Calculated properties

- Mo5Si3 (I4/mcm), migration of a lattice Mo atom into a neighboring V_Mo site, 3.02 Å jump with fractional vector 0.28, 0.08, 0.25, from the 16k Mo site to the 4b Mo site: r2SCAN + a wind-force scattering model (remark: this method missed its lab check; the calculated sign isn't robust; its sign is often wrong in transition metals) wind effective valence times resistivity, K, with the current parallel to the atomic jump (negative sign for a wind force along the electron flow) 50 μΩ-cm, wind-force parameter K = Z*w ρ for c-axis current (negative when the electron wind pushes the atom along the electron flow) -10 μΩ-cm, wind-force coefficient K, product of the wind effective valence and the resistivity, with current normal to the c axis (negative = pushed with the electron flow) 62 μΩ-cm
- single gas-phase pair of neutral Ca and Zn atoms, lowest electronic state found, head-on collision, by centre-of-mass energy: scalar-relativistic CCSD(T) (remark: not checked against measurements) internuclear separation at closest approach for E = 1 eV 2.538 angstrom, internuclear separation at closest approach for E = 3 eV 2.142 angstrom, internuclear separation at closest approach for E = 100 eV 0.971 angstrom, internuclear separation at closest approach for E = 300 eV 0.722 angstrom, internuclear separation at closest approach for E = 1000 eV 0.517 angstrom
- Ni2Hf3Si3 (Cmcm), r2SCAN structure, axes a < b < c: r2SCAN+SOC ρλ along the a axis at constant λ 27.3 ×10⁻¹⁶ Ω m², ρλ along the b axis at constant λ 15.6 ×10⁻¹⁶ Ω m², resistivity–mean free path product for transport along c, constant-λ approximation 17.1 ×10⁻¹⁶ Ω m², product of bulk resistivity and electron mean free path ρ0λ (constant λ, conductivity averaged over directions) 18.8 ×10⁻¹⁶ Ω m²
- Zn2SnO4 (P4122), Ga on Zn's site, on the 4a site with 6 O neighbours at a mean 2.13 Å, with the pure elements as reservoirs: rev-vdW-DF2 with HSE06 band edges (remark: not checked against measurements) defect formation energy with EF halfway between the VBM and CBM -1.96 eV, q minimizing the formation energy E_f(q) at EF = Eg/2 above the VBM 1 e
- amorphous Si3N4 film surface with NH2 and NH site densities of 4.3 and 4.3 nm⁻², respectively, bis(ethylcyclopentadienyl)ruthenium adsorbed on a full inhibitor layer of benzoic acid (bound by PhCOOH + NH2* → C7H5O2* + NH3; 4.3 per nm²), less one molecule per cell,, 1.16 nm² cell: r2SCAN+rVV10 (remark: not checked against measurements; one patch of a glass that a learned potential made; the slab has a lower form) molecular adsorption energy, E(surface + molecule) − E(surface) − E(molecule) -0.84 eV
- TaN (P-6m2), unsupported (0001) film with a thickness of 0.72 nm, made, 5 atomic layers, both faces Ta-terminated, with 6.7 N atoms/nm² adsorbed in an ordered layer on the top face: RPBE on rescaled r2SCAN geometries (remark: this method missed its lab check on elements' work functions) work function Φ averaged over both faces 5.15 eV
- InGaZnO4 with an amorphous structure, O atom (bonded to 2 In and 1 Ga; to 2 In, 1 Ga and 1 Zn without the defect; 3.32 Å from the defect) at interstitial H (charge -1; as a hydroxyl; nearest metals Ga at 2.3 Å, In at 2.4 Å, Ga at 2.4 Å, Ga at 2.6 Å and In at 3.0 Å): r2SCAN meta-GGA (remark: not checked against measurements; a learned potential made the glass; metals trap two of the electrons, and in HSE06 such forms are almost never as stable as charge +1; includes a lasting rearrangement of the glass; without the cell's charged background, about 0.2 eV higher per unit of positive charge; with the core hole its sign may differ) initial-state chemical shift of the O 1s binding energy from its mean in the defect-free film -0.20 eV, initial-state O 1s core-level binding energy shift relative to the same atom in the defect-free structure -0.50 eV
- AbC BcA-stacked parallel SnS2-on-ZrS2 heterobilayer, sites lettered from the bottom, anions in capitals, strained to a common lattice: optB86b-vdW (remark: not checked against measurements) calculated E_gap 1.04 eV
- gas-phase dissociative ionization e⁻ + GaMe2(OtBu) → GaMe2 + OtBu⁺ (rearranged) + 2 e⁻: ωB97M-V//ωB97X-D3(BJ) (remark: not checked against measurements) thermochemical onset at 0 K 9.93 eV
- amorphous In-Ga-Zn-O (In:Ga:Zn = 3:2:1), Ga atom (bonded to 4 O at 1.83 to 1.88 Å), defect-free, quenched sample 1: HSE06 on r2SCAN geometries (remark: such values missed their lab check; a learned potential made the glass) gallium-71 quadrupolar coupling C_Q 18.3 MHz
- CH2CHCH2* + O* -> CH2CCH2* + OH* on Ru (0001): harmonic transition-state theory on RPBE//rev-vdW-DF2 base-10 logarithm of the per-site forward rate constant in s⁻¹ at 200 °C and unit coverages -1.4, base-10 logarithm of the per-site forward rate constant in s⁻¹ at 300 °C and unit coverages 1.2, base-10 logarithm of the per-site forward rate constant in s⁻¹ at 400 °C and unit coverages 3.0, 300 °C reverse rate constant per site at unit coverages, log10(k/s⁻¹) 5.2
- Mo (Im-3m), free-standing 0.16 nm thick (100) film, 1 atomic layer: RPBE on rescaled r2SCAN geometries (remark: the relaxation wasn't fully converged) density of states at the Fermi level 2.07 states/(eV atom)